| crystal | symmetry | system | functional | remark | result |
|---|---|---|---|---|---|
| 4H-SiC | P63mc, No. 186 | N–N complex (N_i–N_i), 4H polytype, charge -2, Cs symmetry, atom: the other of the defect's two N, with 1 C and 3 Si as neighbours | r²SCAN | further local modes may be missing | largest eigenvalue of the on-site force-constant matrix (all other atoms held fixed) 43.8 eV/Å²; second-largest eigenvalue of the single-atom Hessian (all other atoms frozen) 28.4 eV/Å²; on-site IFC (softest axis, other atoms fixed) 24.3 eV/Å² |
| InP | - | antisite P on the In sublattice (P_In), charge +2, Td symmetry, atom: the defect's P, with 4 P as neighbours | r²SCAN | further local modes may be missing | largest eigenvalue of the on-site force-constant matrix (all other atoms held fixed) 11.6 eV/Å²; second-largest eigenvalue of the single-atom Hessian (all other atoms frozen) 11.6 eV/Å²; on-site IFC (softest axis, other atoms fixed) 11.6 eV/Å² |
| β-Si3N4 | - | C–O complex (C_N–O_i), charge 0, Cs symmetry, atom: the defect's O, with 1 C, 4 Si and 6 N as neighbours | r²SCAN | - | largest eigenvalue of the on-site force-constant matrix (all other atoms held fixed) 33.8 eV/Å²; second-largest eigenvalue of the single-atom Hessian (all other atoms frozen) 5.70 eV/Å²; on-site IFC (softest axis, other atoms fixed) 3.04 eV/Å² |
| quartz (SiO2) | P3221, No. 154 | N–F complex (N_O–F_i), charge -1, C1 symmetry, atom: the defect's F, with 1 Si as neighbours | r²SCAN | - | largest eigenvalue of the on-site force-constant matrix (all other atoms held fixed) 19.7 eV/Å²; second-largest eigenvalue of the single-atom Hessian (all other atoms frozen) 7.63 eV/Å²; on-site IFC (softest axis, other atoms fixed) 4.39 eV/Å² |
| m-HfO2 | - | Si–Zr complex (Si_Hf–Zr_Hf), charge 0, C1 symmetry, atom: the defect's Si, with 4 O as neighbours | r²SCAN | the structure may be metastable in r2SCAN | largest eigenvalue of the on-site force-constant matrix (all other atoms held fixed) 39.9 eV/Å²; second-largest eigenvalue of the single-atom Hessian (all other atoms frozen) 37.0 eV/Å²; on-site IFC (softest axis, other atoms fixed) 25.6 eV/Å² |
| β-Ga2O3 | - | C at an interstitial site (C_i), charge +4, Cs symmetry, atom: the defect's C, with 3 O as neighbours | r²SCAN | further local modes may be missing | largest eigenvalue of the on-site force-constant matrix (all other atoms held fixed) 69.0 eV/Å²; second-largest eigenvalue of the single-atom Hessian (all other atoms frozen) 61.7 eV/Å²; on-site IFC (softest axis, other atoms fixed) 25.6 eV/Å² |
| baddeleyite (ZrO2) | - | C–C complex (C_O–C_O), charge -2, at a 4-fold site of O and a 3-fold site of O, C1 symmetry, atom: the other of the defect's two C, with 1 C, 4 Zr and 1 O as neighbours | r²SCAN | - | largest eigenvalue of the on-site force-constant matrix (all other atoms held fixed) 29.3 eV/Å²; second-largest eigenvalue of the single-atom Hessian (all other atoms frozen) 23.0 eV/Å²; on-site IFC (softest axis, other atoms fixed) 7.69 eV/Å² |
| Si | - | C–S complex (C_Si–S_Si), charge +1, C3v symmetry, atom: the defect's S, with 3 Si as neighbours | r²SCAN | - | largest eigenvalue of the on-site force-constant matrix (all other atoms held fixed) 9.52 eV/Å²; second-largest eigenvalue of the single-atom Hessian (all other atoms frozen) 9.39 eV/Å²; on-site IFC (softest axis, other atoms fixed) 5.21 eV/Å² |
| zinc-blende GaAs | F-43m | P on Ga's site, charge +1, Td symmetry, atom: the defect's P, with 4 As as neighbours | r²SCAN | the cell may be too small | largest eigenvalue of the on-site force-constant matrix (all other atoms held fixed) 8.20 eV/Å²; second-largest eigenvalue of the single-atom Hessian (all other atoms frozen) 8.16 eV/Å²; on-site IFC (softest axis, other atoms fixed) 8.15 eV/Å² |
| ZnO | - | H–H complex (H_i–H_i), charge 0, C3v symmetry, atom: the other of the defect's two H, with 1 H as neighbours | r²SCAN | - | largest eigenvalue of the on-site force-constant matrix (all other atoms held fixed) 35.3 eV/Å²; second-largest eigenvalue of the single-atom Hessian (all other atoms frozen) 1.24 eV/Å²; on-site IFC (softest axis, other atoms fixed) 1.23 eV/Å²; harmonic ZPE(H) − ZPE(D) 63 meV |
| cubic In2O3 | - | Ga–N complex (Ga_In–N_O), charge -1, C1 symmetry, atom: the defect's N, with 1 Ga and 3 In as neighbours | r²SCAN | - | largest eigenvalue of the on-site force-constant matrix (all other atoms held fixed) 22.2 eV/Å²; second-largest eigenvalue of the single-atom Hessian (all other atoms frozen) 14.3 eV/Å²; on-site IFC (softest axis, other atoms fixed) 13.1 eV/Å² |
| ordered Hf0.5Zr0.5O2 | Pc, No. 7 | C–Si complex (C_O–Si_Hf), polar orthorhombic phase, Hf and Zr in alternate (001) planes, charge +4, at a 4-fold site of O, C1 symmetry, atom: the defect's Si, with 4 O, 1 C and 1 Zr as neighbours | r²SCAN | - | largest eigenvalue of the on-site force-constant matrix (all other atoms held fixed) 47.0 eV/Å²; second-largest eigenvalue of the single-atom Hessian (all other atoms frozen) 40.0 eV/Å²; on-site IFC (softest axis, other atoms fixed) 20.4 eV/Å² |
| alpha-SnO | - | Y–H complex (Y_Sn–H_i), charge 0, C4v symmetry, atom: the defect's H, with 1 Y as neighbours | r²SCAN | - | largest eigenvalue of the on-site force-constant matrix (all other atoms held fixed) 6.84 eV/Å²; second-largest eigenvalue of the single-atom Hessian (all other atoms frozen) 1.15 eV/Å²; on-site IFC (softest axis, other atoms fixed) 1.12 eV/Å²; harmonic ZPE(H) − ZPE(D) 44 meV |
| wurtzite AlN | P63mc | Li on Al's site next to interstitial H, charge 0, Cs but nearly C3v symmetry, atom: the defect's H, with 1 N and 1 Li as neighbours | r²SCAN | - | largest eigenvalue of the on-site force-constant matrix (all other atoms held fixed) 43.6 eV/Å²; second-largest eigenvalue of the single-atom Hessian (all other atoms frozen) 2.02 eV/Å²; on-site IFC (softest axis, other atoms fixed) 1.59 eV/Å²; harmonic ZPE(H) − ZPE(D) 85 meV |
| α-Al2O3 | - | vacancy–H complex (V_O–H_i), charge -1, C1 symmetry, atom: the defect's H, with 2 Al as neighbours | r²SCAN | - | largest eigenvalue of the on-site force-constant matrix (all other atoms held fixed) 18.2 eV/Å²; second-largest eigenvalue of the single-atom Hessian (all other atoms frozen) 5.46 eV/Å²; on-site IFC (softest axis, other atoms fixed) 2.90 eV/Å²; harmonic ZPE(H) − ZPE(D) 77 meV |
| Ge | - | substitutional O (O_Ge), at the measured lattice, charge -2, Cs symmetry, atom: the defect's O, with 2 Ge as neighbours | r²SCAN | - | largest eigenvalue of the on-site force-constant matrix (all other atoms held fixed) 25.1 eV/Å²; second-largest eigenvalue of the single-atom Hessian (all other atoms frozen) 3.03 eV/Å²; on-site IFC (softest axis, other atoms fixed) 1.00 eV/Å² |